A Cl atom (in CH3Cl2Si; bonded to Si; one of 2 alike) of reacted SiMeCl3 (split into CH3Cl2Si (on Si) and Cl (on Si)) on bare Si(100) slab with p(2×2) dimer buckling (at a coverage of 0.85/nm²) was studied in r²SCAN ΔSCF on r²SCAN+rVV10 geometries (remark: not checked against measurements; other products may be lower), where its core-level Cl 2p3/2 binding-energy shift (relative to Cl bonded to Si in gaseous SiMeCl3) equals -1.57 eV, its initial-state part of the Cl 2p3/2 shift (relative to Cl bonded to Si in gaseous SiMeCl3) equals 0.17 eV and its final-state (screening) part of the Cl 2p3/2 shift (relative to Cl bonded to Si in gaseous SiMeCl3) equals -1.74 eV.
A Cl atom (bonded to Mo) of intact adsorbed MoCl5 on bare Ru(0001) (coverage 0.99 per nm²) was studied in PBEsol ΔSCF on r²SCAN+rVV10 geometries (remark: not checked against measurements; a charge-transfer final state, so the main line may lie higher), where its core-level Cl 2p3/2 binding-energy shift (relative to Cl bonded to H in gaseous HCl, after adding the adsorbate-free surface's work function) equals -4.83 eV.
A Cl atom (bonded to O of the surface) of reacted Cl2 (split into Cl (on O) and Cl (on Hf)) on bare monoclinic HfO2(-111) (coverage 0.76 per nm²) was studied in HSE06 ΔSCF on r²SCAN+rVV10 geometries (remark: not checked against measurements; other products may be lower; less sure, as electrons probably drifted into a level that the hole pulls down), where its core-level Cl 2p3/2 binding-energy shift (relative to Cl bonded to Cl in gaseous Cl2) equals -1.75 eV.
A Cl atom (bonded to Si of the surface) of reacted ZrCl4 (split into Cl3Zr (on O) and Cl (on Si)) on amorphous SiO₂ after drying, with 1.4 free OH/nm² and exposed, strained Si centers (at a coverage of 0.69/nm²) was studied in PBEsol ΔSCF on r²SCAN+rVV10 geometries (remark: not checked against measurements; one small patch, and a learned potential made the glass; the surface is metastable, as it has a lower form; other products may be lower), where its core-level Cl 2p3/2 binding-energy shift (relative to Cl bonded to Zr in gaseous ZrCl4) equals -0.05 eV.
A Cl atom (bonded to 3 Mo of the surface; one of 3 alike) of reacted SiHCl3 (split into SiH (on Mo) and 3 × Cl (on Mo)) on bare Mo(110) (coverage 0.89 per nm²) was studied in r²SCAN ΔSCF on r²SCAN+rVV10 geometries (remark: not checked against measurements; other products may be lower), where its core-level Cl 2p3/2 binding-energy shift (relative to Cl bonded to Si in gaseous SiHCl3, after adding the adsorbate-free surface's work function) equals -2.57 eV, its initial-state part of the Cl 2p3/2 shift (relative to Cl bonded to Si in gaseous SiHCl3, after adding the adsorbate-free surface's work function) equals 0.79 eV and its final-state (screening) part of the Cl 2p3/2 shift (relative to Cl bonded to Si in gaseous SiHCl3, after adding the adsorbate-free surface's work function) equals -3.36 eV.
A Cl atom (bonded to Al of the surface; Cl-surface Al 2.13 Å) of reacted SiH2Cl2 (split into SiH2 (on O) and 2 × Cl (on Al)) on pristine α-Al₂O₃(0001) (at a coverage of 0.73/nm²) was studied in PBEsol ΔSCF on r²SCAN+rVV10 geometries (remark: not checked against measurements; other products may be lower), where its core-level Cl 2p3/2 binding-energy shift (relative to Cl bonded to Si in gaseous SiH2Cl2) equals -3.54 eV.
Within r²SCAN ΔSCF on r²SCAN+rVV10 geometries, a Cl atom (bonded to Ir of the surface) of reacted WCl6 (split into Cl5W (on Ir and O) and Cl (on Ir)) on (2×2) phase of fcc-site O on Ir(111) at 1/4 ML coverage (at a coverage of 0.98/nm²) (remark: not checked against measurements; other products may be lower) is found to have a core-level Cl 2p3/2 binding-energy shift (relative to Cl bonded to W in gaseous WCl6, after adding the adsorbate-free surface's work function) of -3.14 eV, an initial-state part of the Cl 2p3/2 shift (relative to Cl bonded to W in gaseous WCl6, after adding the adsorbate-free surface's work function) of -0.83 eV and a final-state (screening) part of the Cl 2p3/2 shift (relative to Cl bonded to W in gaseous WCl6, after adding the adsorbate-free surface's work function) of -2.31 eV.
A Cl atom (in Cl3Nb; bonded to Nb; Cl-Nb 2.33 Å) of reacted NbCl5 (split into Cl3Nb (on Al and Ru) and 2 × Cl (on Al and Ru)) on bare RuAl(110) (coverage 1.00 per nm²) was studied in PBEsol ΔSCF on r²SCAN+rVV10 geometries (remark: not checked against measurements; other products may be lower), where its core-level Cl 2p3/2 binding-energy shift (relative to Cl bonded to Nb in gaseous NbCl5, the mean over its unlike such atoms, after adding the adsorbate-free surface's work function) equals -2.32 eV.